{"compound": "amorphous InGaZnO4 (cooled at 270 K/ps)", "system": "Zn atom (neighbours O at 1.92, 1.95 and 1.97 Å; H at 1.71 Å; nearest metal In at 2.90 Å; 1.71 Å from the defect) at interstitial H (charge -1; as H on metal; nearest metals Zn at 1.7 Å, In at 1.9 Å, Ga at 2.9 Å, In at 3.1 Å and Ga at 3.5 Å)", "method": "LAK on r2SCAN geometries", "remark": "such values missed their lab check; a learned potential made the glass; usually not the lowest form at this charge; includes a lasting rearrangement of the glass", "⁶⁷Zn quadrupolar coupling constant C_Q [MHz]": 14.6, "EFG asymmetry parameter η": 0.53}